Relaxed structures from a DFT study of gaseous NbF4(NEtMe); name: (ethylmethylamido)tetrafluoroniobium

They can include metastable forms and fragments. An ion may have rearranged or come apart. Learned potentials proposed many of the starting structures.

The neutral form of NbF4(NEtMe) (3 C, 4 F, 8 H, 1 N and 1 Nb atoms, singlet), relaxed in ωB97X-D3(BJ):
17
pbc="F F F"
Nb 1.256 -1.055 1.097
F 0.341 -2.409 2.003
F 0.715 0.07 2.513
F 2.911 -0.186 1.128
F 2.136 -2.394 0.104
C -1.436 1.525 0.172
C -1.233 0.023 0.013
N 0.163 -0.333 -0.275
C 0.656 -0.067 -1.621
H -1.177 2.07 -0.749
H -0.813 1.908 0.995
H -2.489 1.742 0.405
H -1.862 -0.388 -0.796
H -1.537 -0.494 0.938
H 1.696 -0.412 -1.718
H 0.627 1.01 -1.848
H 0.045 -0.61 -2.361

The cation of NbF4(NEtMe) (3 C, 4 F, 8 H, 1 N and 1 Nb atoms, charge +1, doublet), relaxed in ωB97X-D3(BJ):
17
pbc="F F F"
Nb -1.73 0.455 0.425
F -1.907 1.999 1.346
F -1.229 -0.563 1.883
F -1.464 1.26 -1.218
F -3.291 -0.367 0.058
C 1.233 1.307 0.729
C 1.329 -0.029 0.005
N 0.023 -0.559 -0.309
C -0.086 -1.715 -1.16
H 0.737 2.072 0.11
H 0.73 1.209 1.706
H 2.239 1.692 0.948
H 1.846 -0.793 0.619
H 1.901 0.044 -0.939
H -0.011 -1.375 -2.212
H 0.737 -2.42 -0.966
H -1.056 -2.217 -1.025

The anion of NbF4(NEtMe) (3 C, 4 F, 8 H, 1 N and 1 Nb atoms, charge -1, doublet), relaxed in ωB97X-D3(BJ):
17
pbc="F F F"
Nb 1.301 -1.086 1.183
F 0.999 -2.94 1.57
F -0.002 -0.591 2.619
F 2.478 0.287 1.824
F 2.684 -1.614 -0.161
C -1.179 1.717 0.121
C -1.22 0.187 0.06
N 0.078 -0.412 -0.228
C 0.406 -0.388 -1.644
H -0.814 2.154 -0.823
H -0.502 2.035 0.93
H -2.182 2.134 0.323
H -1.952 -0.136 -0.71
H -1.574 -0.193 1.029
H 1.39 -0.848 -1.805
H 0.437 0.643 -2.051
H -0.346 -0.95 -2.238

The neutral form of NbF3(NEtMe) (3 C, 3 F, 8 H, 1 N and 1 Nb atoms, doublet), relaxed in ωB97X-D3(BJ):
16
pbc="F F F"
Nb 1.678 -0.002 0.643
F 2.198 -1.74 0.105
F 2.143 0.043 2.476
F 2.243 1.685 -0.004
C 0.154 -0.088 -1.911
C -0.89 -0.014 -0.801
N -0.248 0.024 0.509
C -1.176 0.091 1.627
H 0.813 0.798 -1.906
H -0.325 -0.116 -2.901
H 0.765 -1.004 -1.831
H -1.519 0.887 -0.931
H -1.564 -0.889 -0.857
H -1.802 1 1.567
H -0.623 0.113 2.578
H -1.847 -0.787 1.636

The cation of NbF3(NEtMe) (3 C, 3 F, 8 H, 1 N and 1 Nb atoms, charge +1, singlet), relaxed in ωB97X-D3(BJ):
16
pbc="F F F"
Nb 1.245 -1.626 0.283
F 1.718 -2.139 1.954
F 2.669 -1.405 -0.837
F 0.061 -2.751 -0.534
C -1.52 0.508 -1.103
C -0.01 0.423 -0.94
N 0.405 0.016 0.429
C 0.112 0.91 1.553
H -1.757 0.75 -2.15
H -1.947 1.302 -0.474
H -2.002 -0.449 -0.854
H 0.503 1.37 -1.17
H 0.403 -0.317 -1.661
H -0.976 1 1.682
H 0.545 1.901 1.347
H 0.551 0.506 2.475

The anion of NbF3(NEtMe) (3 C, 3 F, 8 H, 1 N and 1 Nb atoms, charge -1, singlet), relaxed in ωB97X-D3(BJ):
16
pbc="F F F"
Nb 1.98 0.242 1.019
F 1.765 -1.119 2.362
F 3.562 0.936 1.922
F 2.148 1.565 -0.368
C -1.371 1.164 -0.898
C -0.258 0.135 -1.126
N 0.282 -0.425 0.106
C -0.586 -1.464 0.631
H -2.217 0.737 -0.334
H -1.763 1.543 -1.859
H -0.974 2.015 -0.322
H -0.644 -0.687 -1.767
H 0.554 0.62 -1.684
H -1.602 -1.086 0.87
H -0.163 -1.888 1.55
H -0.713 -2.288 -0.104
